Crystal; Symmetry; Case; Theory; Calculated bandgap [eV]
La2Cr2CSi2; I4/mmm; at 4 GPa; HSE; 0.00
Sc4Al3N7; R3m; -; HSE; 1.37
C10F8; P21/c; -; r²SCAN+D3(BJ); 3.25
NaCuMnSe2; Cm; +1.6% isotropic strain within the (001) plane; vdW-DF-C09; 0.88